- SrCaSnO4 (space group Cmcm): DFT-PBEsol ΔE_f -2.5 eV per atom
- C4SiTa2Ti (space group P3m1), P3m1 order with 30% unlike pairs: DFT-HSE06 (remark: doubtful: it includes the strain energy of another functional's geometry) ΔE_f -0.1 eV per atom